Computed values

crystal  symmetry  case  functional  remark  result
ordered CaMgGe0.5Si0.5  No. 99  boron at the germanium position, under the most favorable growth conditions for the defect  r²SCAN with HSE06 band edges  -  E_form (E_F at midgap) 1.59 eV
WSeS (tungsten sulfoselenide)  No. 187  sulfur self-interstitial, under the most favorable growth conditions for the defect  r²SCAN+rVV10 with HSE06 band edges  further charges may be stable  E_form (E_F at midgap) 3.69 eV
C (carbon)  No. 227  migration of the bromine interstitial, diamond-cubic, +1 charge state  HSE06  -  barrier to long-range migration in three dimensions 5.53 eV
Na2Si2O5 (sodium disilicate)  No. 14  (110) surface, top layer O, then Na2O3  r²SCAN  -  specific surface energy 1.16 J m-2
Ga2GeO4(010) surface  No. 40  top layer half a layer of O, then Ge  r²SCAN  -  outward displacement of the outermost O atoms relative to the slab centre -0.12 Å
sodium aluminum fluoride Na5Al3F14  No. 128  (100) surface, top layer half a layer of F, then 2 Na, from the bulk band edges  HSE06  -  CBM depth below vacuum -0.26 eV
AlN  F-43m  N vacancy  r²SCAN with HSE06 band edges  -  transition level ε(+3/+2) measured from the VBM 0.66 eV; transition level ε(+3/+2) measured down from the CBM 3.90 eV; transition level ε(+2/+1) measured from the VBM 1.13 eV; transition level ε(+2/+1) measured down from the CBM 3.42 eV; transition level ε(+1/0) measured from the VBM 4.17 eV; transition level ε(+1/0) measured down from the CBM 0.39 eV
Ga2TeSe4  No. 87  nitrogen at the selenium position  HSE06  further charges may be stable  transition level ε(+1/0) measured from the VBM 0.02 eV; transition level ε(+1/0) measured down from the CBM 2.18 eV; transition level ε(0/-1) measured from the VBM 0.43 eV; transition level ε(0/-1) measured down from the CBM 1.77 eV
AgAuF4 (silver tetrafluoroaurate)  No. 140  gold antisite on the silver site, under the most favorable growth conditions for the defect  r²SCAN with HSE06 band edges  further charges may be stable  energy of formation for net charge 0 with the electron chemical potential at the VBM 0.47 eV
La3ONS2  No. 12  lanthanum vacancy, lattice site 4i, frac. coords [0.2, 0, 0.67]  r²SCAN with HSE06 band edges  -  no. of unpaired electrons for defect charge +3 0.00; no. of unpaired electrons for defect charge +2 1; no. of unpaired electrons for defect charge +1 0.00; no. of unpaired electrons for defect charge 0 1; no. of unpaired electrons for defect charge -1 0.00; no. of unpaired electrons for defect charge -3 0.00
La3YAl8  P3m1  (10-11) surface, ending in La over LaAl and, on the other side, ending in 2 Al over Al, 2 Al, La and YAl  r²SCAN  -  average surface formation energy 1.21 J m-2; average isotropic surface stress (positive = tensile) 1.3 N/m
ordered ZnTe0.5S0.5  No. 8  fluorine at the sulfur position, 2a (0.92, 0, 0.28)  r²SCAN with HSE06 band edges  -  zero-phonon line for electron capture in charge state 0 1.16 eV; lattice reorganization energy λ (e⁻ capture, initial q = 0) 0.97 eV; avg. phonon energy (e⁻ capture at q = 0) 16 meV; Huang–Rhys factor (lower bound) for electron capture in the 0 charge state 61.8; classical barrier height E_b for radiationless electron capture at defect charge 0 0.01 eV
lanthanum gold selenide LaAuSe2  No. 57  (001) surface, top layer half a layer of AuSe, then LaSe  r²SCAN+rVV10  -  mean in-plane tensile surface stress -0.9 N/m
ytterbium manganese silicide YbMn2Si2  No. 139  neutral silicon vacancy, Si-rich growth conditions  r²SCAN  -  unrelaxed defect formation energy 2.32 eV; total moment difference (final − initial) 0.0 μ_B
NbMnP  Pnma  (100) surface, ending in Nb over Nb  r²SCAN  -  work function 4.06 eV
AlSiSe3  No. 162  hole trapped by its own lattice distortion  r²SCAN+rVV10  no self-trapped carrier was found  stabilisation energy of the self-trapped state 0.00 eV
H-lanthanum borate(11-1) surface  -  top layer O, then O and O  r²SCAN  -  outward displacement of the outermost O atoms relative to the slab centre -0.08 Å
ZnSnSb1.5As0.5  I-42d  random alloy  HSE06  -  calculated E_g 0.43 eV
iron silicide Fe6Si  No. 166  (10-11) surface, top layer half a layer of Si, then Fe  r²SCAN  -  mean in-plane tensile surface stress 1.4 N/m
Hg2AgBS4(110) surface  No. 31  top layer BS, then S  r²SCAN  -  specific surface energy 0.19 J m-2
wurtzite-stannite HgCu2SiS4  -  neutral sulfur vacancy, under S-rich growth conditions, 2a site at x = 0, y = 0.71, z = 0.66  r²SCAN  -  E_form 1.99 eV
fergusonite YNbO4  C2/c  (010) surface, ending in 2 O over Y, from the bulk band edges  r²SCAN  -  IP 7.67 eV
GaCuSr2O3S  No. 129  nitrogen at the oxygen position, Wyckoff position 4f (0.75, 0.25, 0.29), growth conditions most favorable for the defect  r²SCAN with HSE06 band edges  further charges may be stable  energy of formation for net charge 0 with the electron chemical potential at the VBM 3.48 eV; energy of formation for net charge -1 with the electron chemical potential at the VBM 4.01 eV
Zr6Ru7Al16  Fm-3m  (111) surface, ending in 3 Al over Ru4Al2  r²SCAN  -  work function 4.39 eV